First-principles data

r2SCAN run on Si [Fd3̄m], periodically ordered alloy containing 1 B_Si per 32 Si lattice sites, Si₃₁B (I4̄3m), uncharged cell, stretched in the [111] direction with all other strains free to relax (remark: on a k-mesh that may miss the band edges; past the peak, where the crystal may have given way) finished: calculated bandgap between the highest occupied and lowest unoccupied states when strained 17.2% in tension (zero if the guest species contributes free carriers) = 0.00 eV
r2SCAN + transition-state theory with a kT/h prefactor run on dangling bond on a silicon atom with two nitrogen and one oxygen nearest neighbors, in the vicinity of the Si₄O₅N₂/Si(001) interface, 4.1 Å into the amorphous Si4O5N2 from interface 1, total charge 0, reaction: Si-Cl + H2O → Si-OH + HCl (remark: one path at one site in one model; an end point may not be fully relaxed; not checked against measurements) finished: log10(k_reverse [s⁻¹]) at 125 °C, incl. ZPE = 2.2, log10(k_reverse [s⁻¹]) at 400 °C, incl. ZPE = 6.8
spin-polarized r2SCAN+rVV10 on geometries relaxed without spin run on a shorted capacitor of tetragonal (P4mm) BaTiO3 (001) between RuO2-ended SrRuO3(001) electrodes, 17 cation planes thick, ending in BaO, cubic perovskite SrRuO3 strained to fit the film, abrupt single-domain model, with Ca in place of all the outermost cations at its top interface, polarized away from the top interface (remark: the same calculation in HSE06 missed its lab check; sensitive to spin; a band edge is near the Fermi level in r2SCAN+rVV10, so carriers may spill into the film) finished: electron barrier height for polarization directed away from the interface = 0.92 eV, electron barrier height for polarization directed toward the interface = 0.21 eV, Schottky barrier for holes ΦBp (P away from the contact) = 1.29 eV, hole barrier Φh at the interface with positive bound polarization charge = 1.99 eV
HSE06 on r2SCAN geometries run on low-density amorphous InGaZnO₄ (4.75 g/cm³), O atom (bonded to 2 In and 2 Zn; 3.93 Å from the defect) at interstitial H (charge +1; as a hydroxyl; nearest metals Zn at 2.4 Å, In at 2.5 Å, Zn at 2.8 Å, Zn at 2.9 Å and Ga at 3.2 Å) (remark: such values missed their lab check; a learned potential made the glass; includes a lasting rearrangement of the glass) finished: oxygen-17 quadrupolar coupling C_Q = -2.33 MHz
B3LYP-D4/C-PCM run on intermediate in the aqueous cleavage of the Si-C bond of Si(OSiH3)3-CH3 (a cluster model of a low-k organosilicate) by water, 3 further explicit waters, in pure water, associative path; at this point: adduct (remark: a structure keeps a stray imaginary mode) finished: d(Si–C) for the bond to the leaving group = 1.875 Å
r2SCAN + spin-orbit coupling run on BaZnSi [P63/mmc], r2SCAN structure finished: ⟨vF⟩ = 4.95 ×10⁵ m/s
PBEsol + defect scattering theory run on IrAl [Pm3̄m], Ti(Ir) defect (remark: not checked against measurements; may not be converged with the cell's size; spin-orbit coupling would change it; the functionals differ widely) finished: dρ_0/dc (c → 0) = 16.6 μΩ cm per at.%
ωB97M-V//r2SCAN+rVV10 run on POCl₃ adsorbate on the (101) surface of α-cristobalite SiO₂ with a single silanol coverage of 4.9 per nm², non-dissociative adsorption, θ = 0.61 nm⁻² (remark: the same calculation in r2SCAN+rVV10 missed its lab check) finished: adsorption energy, negative when adsorption is favourable = -0.71 eV
r2SCAN run on a-In–Ga–Zn–O with cation ratio In:Ga:Zn = 1:1:2, Zn atom (bonded to 4 O; 3.78 Å from the defect) at an O vacancy holding one H (charge +1; as H on metal; the missing O was bonded to 1 In, 1 Ga and 2 Zn; nearest metals Zn at 2.0 Å, Zn at 2.0 Å, In at 2.2 Å, Ga at 2.5 Å and Zn at 3.4 Å) (remark: such values missed their lab check; a learned potential made the glass) finished: C_Q(⁶⁷Zn) = -19.8 MHz, asymmetry parameter of the nuclear quadrupole interaction = 0.65
ωB97M-V/SMD//B3LYP-D4 run on the aqueous cleavage of the Ge-Ge bond of Ge(OGeH3)3-GeH3 (a cluster model of germanium under its native oxide) by OH⁻, 3 further explicit waters, etchant at 1 mol/L, associative path (remark: this method missed its lab check) finished: ΔG(separated reactants → reactant complex) at 25 °C = 29.1 kJ/mol, Gibbs free energy change at 25 °C from the separated reactants to transition state 1 (Ge-O bond-forming step) = 47.7 kJ/mol, ΔG of the first intermediate (adduct) vs. separated reactants at 25 °C = 16.3 kJ/mol, Gibbs energy change from the separated reactants to transition state 2 (Ge–Ge bond scission) at 25 °C = 71.4 kJ/mol, relative Gibbs energy ΔG of INT2 (bond cleaved, incoming group bound to the central atom, 25 °C, separated reactants as zero) = 55.3 kJ/mol, relative Gibbs energy of the third transition state (hydrogen transfer, 25 °C, separated reactants = 0) = 75.0 kJ/mol
r2SCAN+rVV10 run on tetragonal (P42/nmc) Hf₀.₅Zr₀.₅O₂ doped with Al on 6.25% of the cation sites, with compensating vacancies on 1.56% and uncompensated vacancies on 3.12% of the O sites, fully relaxed Hf₁₅Zr₁₅Al₂O₆₁ supercell, one special quasi-random structure (remark: this method missed its lab check) finished: total energy relative to the ferroelectric orthorhombic phase (Pca21) = 19.2 meV per formula unit
r2SCAN+rVV10 on rescaled r2SCAN geometries run on Rh [Fm3̄m], F–vacancy complex, fluorine uptake from gaseous F₂ at a site bordered by 9 Rh, counting the cost of creating the vacancy (remark: not checked against measurements) finished: heat of solution without zero-point correction = 0.98 eV, solution energy including r2SCAN zero-point energy = 0.97 eV
PBE0-D3(BJ) on r2SCAN+rVV10 geometries run on amorphous ZrO2, one Kr atom, at one cell's lowest site, centred 2.26 Å from the nearest atom of the undisturbed glass, closest contact Kr to O 2.53 Å (remark: not checked against measurements; a learned potential made the glass; bonds of the glass change) finished: energy of solution from the gas phase (negative if energetically favourable) = 1.84 eV
scalar-relativistic Hartree-Fock run on free pair of neutral hydrogen and cobalt atoms, most stable electronic state found, E = 0 for the dissociated atoms (remark: not checked against measurements) finished: energy relative to the separated atoms at R = 0.6 Å = 33.95 eV, energy relative to the separated atoms at R = 0.7 Å = 20.13 eV, energy relative to the separated atoms at R = 0.8 Å = 12.44 eV, energy relative to the separated atoms at R = 0.9 Å = 7.851 eV, energy relative to the separated atoms at R = 1 Å = 4.885 eV, energy relative to the separated atoms at R = 1.1 Å = 2.708 eV
HSE06 run on beryllium-doped Hf₀.₅Zr₀.₅O₂ in the polar Pca2_1 phase, Be on 3.12% of cation sites with compensating V_O on 1.56% of O sites, fully relaxed Zr₁₆Hf₁₅BeO₆₃ supercell, one special quasi-random structure finished: mean static k value at fixed strain = 22.4, static relative permittivity εr along the long axis a at constant strain = 19.2, strain-clamped static dielectric constant εbb = 23.9, εc at fixed strain (static, polar axis) = 24.0
rev-vdW-DF2 run on HCN* → CN* + H* on the Al-terminated Al₃Ta(110) surface (remark: this method missed its lab check) finished: ETS − EIS, with the adsorbed reactant as initial state = 1.09 eV, TS energy vs. gas-phase reactant = -0.25 eV
RPBE//rev-vdW-DF2 run on loss of one ligand from Mo(acac)2* to give Mo(acac)* + acac* on Mo(110), acac: acetylacetonate (remark: this method puts whole depositions too far uphill) finished: ΔrE for separately adsorbed species = -0.34 eV
RPBE//rev-vdW-DF2 run on CHCHC(O)CHCCHC adsorbed on Ru(0001) (remark: the same calculation in rev-vdW-DF2 missed its lab check) finished: reaction energy to form it from the gases CH₄, H₂O and H₂ = 9.26 eV
PBEsol run on GaN(0001), with NH2 on three in four of the top Ga atoms and NH3 on the rest, band of the rock of NH2 bonded to Ga (mixed with the rock of NH3 bonded to Ga; wag of NH2 bonded to Ga; the highest in wavenumber of 3 such; one mode per cell), 1.0 nm² cell (remark: not checked against measurements; the slab has an unscreened polarization field; rough, from few k-points) finished: IR intensity per cell summed over both in-plane directions = 0.2 km/mol
optB88-vdW on rev-vdW-DF2 geometries run on bare α-Al2O3(0001), ordered monolayer of the thiol C12H23F3S (R-SH → RS* + H*, R = 12,12,12-trifluorododecyl, H* on a surface anion), 2.56 molecules per nm², 1 per cell (remark: this kind of calculation missed its lab check; such changes were mostly too negative) finished: WF shift vs. uncoated substrate (flat-band vacuum-level step) = 1.33 eV
r2SCAN run on Al vacancy on the Al/Sc-terminated (111) surface of L1_2 Al₃Sc, unreconstructed (remark: not checked against measurements) finished: ΔEf^eff vs. stoichiometric bulk at 300 °C = 1.03 eV
rev-vdW-DF2//r2SCAN+rVV10 run on otherwise bare NiSi(010) slab (Pnma, with b the smallest lattice parameter) carrying 21.3 H adatoms per nm², removal of one surface atom as SiH4(g), in-plane supercell area: 1.13 nm2 (remark: not checked against measurements; a rebuilt layer, which a real surface needn't reach; an upper bound; the starting surface has a lower form) finished: energy cost of removal at the easiest site found, with any ligands abstracted from the surface = 1.15 eV
LDA run on Si-doped polar orthorhombic HfO₂ (Pca2₁) with Si on 6.25% of cation sites, (001) thin film, in-plane biaxial strain -2%, one Hf₃₀Si₂O₆₄ quasirandom supercell, homogeneous ferroelectric switching along the Pbcm path in which O²⁻ penetrates the cation planes (remark: not checked against measurements) finished: polarization switching barrier = 146.9 meV per formula unit, ΔE(reversed − initial), same dopant site occupancy = 0.5 meV per formula unit, switched charge density along c divided by two (Ps) = 75.7 μC/cm2
RPBE on rescaled rev-vdW-DF2 geometries run on P in place of one Mo atom 5.0 Å below the Si-terminated tetragonal MoSi2(112) surface (remark: the same calculation in rev-vdW-DF2 missed its lab check on pure metals) finished: ΔE_sub (P from PH₃(g) − 3/2 H₂(g), Mo to Mo(s)) = 4.62 eV
ωB97X-D3(BJ) run on gaseous Rh(hfac)(C2H4)2, name: bis(ethylene)(hexafluoroacetylacetonato)rhodium finished: vibrational zero-point energy = 4.871 eV
DD-PBE0 on HSE06 geometries run on β-Si₃N₄ [P6₃/m], O(N)-Ge(Si) pair, charge 0, spin 1/2, on the N site with 3 Si at a mean 1.73 Å, about Cs symmetry, nucleus: N with 2 Si at 1.72 Å and 1 Ge at 1.84 Å, 1.84 Å from the atom with the most spin (remark: this charge is never the stable one) finished: ¹⁴N isotropic hyperfine coupling constant = 12.4 MHz, ¹⁴N anisotropic hyperfine constant b (A∥ = a + 2b) = 7.76 MHz, ¹⁴N nuclear quadrupole coupling constant = -1.98 MHz, Voronoi atomic spin population ρ = 0.134 electrons
transition-state theory on RPBE//r2SCAN+rVV10 run on bare amorphous HfO₂ surface, etch step CF3I(g) → CF3 (on 1 Hf and 1 O) + I (on 1 Hf) (CF3I breaking its C-I bond), in-plane supercell area: 1.19 nm2 (remark: not checked against measurements; one patch of a glass that a learned potential made) finished: log10 r (r in s⁻¹ per free site) from the gas phase at 1 Torr, 250 °C = -17.6, log10 r (r in s⁻¹ per free site) from the gas phase at 1 Torr, 600 °C = -9.9
harmonic transition-state theory on RPBE//rev-vdW-DF2 run on the reaction Al(Me-amd)(C2H5)* → Al(Me-amd)* + C2H5* on Al-terminated RuAl(100), Me-amd: N,N'-dimethylacetamidinate finished: decadic logarithm of the forward rate coefficient in s⁻¹ at 200 °C = -0.2, decadic logarithm of the forward rate coefficient in s⁻¹ at 300 °C = 2.2, decadic logarithm of the forward rate coefficient in s⁻¹ at 400 °C = 3.9, base-10 logarithm of the per-site reverse rate constant in s⁻¹ at 300 °C and unit coverages = 5.1
PBE0-D3(BJ)/SMD//B3LYP-D4 run on reaction Si(SiH₃)₂F-SiH₃ + HF (Si-Si cleavage, aqueous, Si cluster model), 3 extra explicit H2O, [etchant] = 1 M, associative pathway (remark: this method missed its lab check) finished: ΔG(separated reactants → reactant complex) at 25 °C = 30.7 kJ/mol, Gibbs energy of the addition intermediate at 25 °C measured from the isolated reactants = 41.9 kJ/mol, Gibbs free energy change from the separated reactants to the product complex at 25 °C = -43.6 kJ/mol
PBEsol (partly with r2SCAN force constants) + T-matrix and Boltzmann transport run on MgO, La(Mg) defect, q = +1, n_def = 1 × 10²⁰ cm⁻³, no scattering by free carriers (remark: the same calculation in r2SCAN missed its lab check on dopants that give free carriers) finished: average mass-only phonon-defect scattering rate at 2 THz = 4.2 ns⁻¹, average mass-only phonon-defect scattering rate at 3 THz = 82 ns⁻¹, average mass-only phonon-defect scattering rate at 4 THz = 400 ns⁻¹, average mass-only phonon-defect scattering rate at 6 THz = 55 ns⁻¹, average mass-only phonon-defect scattering rate at 8 THz = 26 ns⁻¹, average mass-only phonon-defect scattering rate at 12 THz = 20 ns⁻¹
r2SCAN ΔSCF on r2SCAN+rVV10 geometries run on 0.25 ML O(fcc)/Ir(111)-(2×2), O atom (in C5MoO5; bonded to C; O-C 1.13 Å) of reacted Mo(CO)6 (split into C5MoO5 (on Ir and O) and CO (on Ir)), surface concentration Γ = 0.98 nm⁻² (remark: not checked against measurements; other products may be lower) finished: initial-state part of the O 1s shift (relative to O bonded to C in gaseous hexacarbonylmolybdenum, after adding the adsorbate-free surface's work function) = 1.03 eV
r2SCAN on r2SCAN+rVV10 geometries run on free-standing (100) film of 2 cation layers cut from body-centred tetragonal (P42/mnm) AlN, indexed with a = 5.3 Å, b = 5.3 Å, c = 3.1 Å, no adsorbates (remark: not checked against measurements) finished: energy of the crystal that it was cut from relative to the bulk wurtzite (P63mc) phase = 63.7 meV per cation